Computed values

At the r2SCAN level, SnGeO4 (space group Pmmm) (+1.5% uniaxial strain along [100]) shows a theoretical energy band gap of 1.46 eV.
According to PBEsol, Cs2CaThSe4 (space group P2/m) has a static dielectric constant of 11.6.
At the r2SCAN level, Nb4CoIr3 (space group I4/mmm) shows a density of electronic states g(E) within roughly 0.4 eV on either side of the Fermi level of 0.869 states/eV per atom, a maximum zone-centre phonon frequency ω_max of the modelled cell of 254.7 cm^-1 and a NbIr–NbCo mixing energy (P4/mmm endmembers as reference) of 11.81 meV/atom.
At the PBEsol level, SrNa2SiTe4 (space group I-42m) (remark: without LO-TO splitting) shows a highest Γ-point phonon frequency of 343 cm^-1.
At the B1WC level, HfZrSnSe6 (space group P312) (biaxially strained by -0.5% in the (0001) plane) shows a theoretical energy band gap of 0.69 eV.
According to PET-OMat-S+D3(BJ) (machine-learned potential), ordered BeCd0.5Hg0.5Se2 (space group I-4) (remark: without LO-TO splitting) has a highest Γ-point phonon frequency of 508 cm^-1.
At the r2SCAN level, WRu2Co (space group P4/mmm) shows a ΔEf of 0.05 eV per atom.
At the PBEsol+D3(BJ)-ATM level, LiTaIrAl (space group F-43m) (remark: doubtful) shows an orientationally averaged electronic relative permittivity εr,∞ of 20.87 and a long-wavelength refractive index n∞ averaged over polarisation directions of 4.568.